sinoite (Si2N2O), F_O-V_Si associate, charge -1, spin 1, about C1 symmetry, nucleus: N with 2 Si at 1.64 to 1.65 Å, 3.1 Å from the atom with the most spin by HSE06 => isotropic ¹⁴N hyperfine coupling a 23.1 MHz, axial ¹⁴N hyperfine coupling b (A∥ = a + 2b) 3.70 MHz, quadrupole coupling eQVzz/h of ¹⁴N -1.83 MHz, field-gradient asymmetry η 0.31, net spin on the atom (in its Voronoi cell) 0.162 electrons, net s spin on the atom (in its PAW sphere) 0.018 electrons
c-BN, C_B center, charge 0, spin 1/2, about C3v symmetry, nucleus: N with 3 B at 1.49 Å, 2.04 Å from the atom with the most spin by PBEsol on HSE06 geometries (remark: this charge is never the stable one) => isotropic ¹⁴N hyperfine coupling a 69.6 MHz, axial ¹⁴N hyperfine coupling b (A∥ = a + 2b) 9.28 MHz, quadrupole coupling eQVzz/h of ¹⁴N -0.78 MHz, net spin on the atom (in its Voronoi cell) 0.173 electrons
wurtzite AlN, Al_N center, charge +3, spin 1/2, about C1 symmetry, nucleus: N with 4 Al at 1.83 to 1.93 Å, 2.82 Å from the atom with the most spin by HSE06 (remark: this charge is never the stable one) => isotropic ¹⁴N hyperfine coupling a 16.6 MHz, axial ¹⁴N hyperfine coupling b (A∥ = a + 2b) 2.62 MHz, quadrupole coupling eQVzz/h of ¹⁴N -0.28 MHz, field-gradient asymmetry η 0.68, net spin on the atom (in its Voronoi cell) 0.058 electrons, net s spin on the atom (in its PAW sphere) 0.006 electrons
wurtzite GaN (No. 186), Ga_N center, charge +1, spin 3/2, about C3v symmetry, nucleus: N with 4 Ga at 1.92 to 1.95 Å, 3.23 Å from the atom with the most spin, mean of 3 alike by PBEsol on HSE06 geometries => isotropic ¹⁴N hyperfine coupling a 5.13 MHz, axial ¹⁴N hyperfine coupling b (A∥ = a + 2b) 1.36 MHz, quadrupole coupling eQVzz/h of ¹⁴N 0.55 MHz, net spin on the atom (in its Voronoi cell) 0.083 electrons
β-Si3N4 (No. 176), C_N-O_i associate, charge +2, spin 1/2, on the N site with 3 Si at a mean 1.73 Å, about C1 symmetry, nucleus: N with 1 C at 1.46 Å and 3 Si at 1.92 to 1.94 Å, 1.46 Å from the atom with the most spin by DD-PBE0 on HSE06 geometries => isotropic ¹⁴N hyperfine coupling a -2.98 MHz, axial ¹⁴N hyperfine coupling b (A∥ = a + 2b) 2.24 MHz, quadrupole coupling eQVzz/h of ¹⁴N 2.12 MHz, net spin on the atom (in its Voronoi cell) 0.038 electrons